According to r2SCAN meta-GGA, a (010) slab of BaIrIn<sub>6</sub> in Immm has a work function of 3.95 eV.
At the r2SCAN meta-GGA level, a (101) slab of YSn<sub>2</sub> in Cmcm shows a work function of 3.82 eV.
At the r2SCAN meta-GGA level, a (210) slab of ZrPtGe in Pnma shows a work function of 4.35 eV.
At the r2SCAN meta-GGA level, a (10-11) slab of Li<sub>4</sub>Sn in R-3m shows a work function of 2.82 eV.
At the r2SCAN meta-GGA level, the (10-10) surface of Pt2Au in P-3m1 shows a work function of 5.55 eV.
According to r2SCAN+rVV10, a (103) slab of SrAg<sub>2</sub>Sn<sub>2</sub> in I4/mmm has a work function of 3.91 eV.
According to r2SCAN meta-GGA, a (101) slab of ZrTiC in Imma has a work function of 4.55 eV.
According to r2SCAN meta-GGA, a (012) slab of Ag<sub>3</sub>Au<sub>2</sub>Sn in Fddd has a work function of 4.56 eV.
At the r2SCAN+rVV10 level, the (301) surface of In8Se in I4/mmm shows a work function of 4.24 eV.
According to r2SCAN+rVV10, the (103) surface of Ho2Mg in I4/mmm has a work function of 3.65 eV.
At the r2SCAN meta-GGA level, the (201) surface of FeCo2B in Pnma shows a work function of 4.69 eV.
At the r2SCAN+rVV10 level, a (001) slab of KBa<sub>2</sub>O in Cmme shows a work function of 2.57 eV.
According to DFT (PBEsol), a (001) slab of Hf<sub>4</sub>TiN<sub>4</sub> in I4/m has a work function of 2.91 eV.
According to r2SCAN meta-GGA, a (107) slab of Tc<sub>2</sub>Al in I4/mmm has a work function of 4.08 eV.
According to r2SCAN meta-GGA, the (31-2) surface of Co7Al3 in C2/m has a work function of 4.85 eV.
According to r2SCAN meta-GGA, a (01-18) slab of RhCu<sub>4</sub> in R-3m has a work function of 4.67 eV.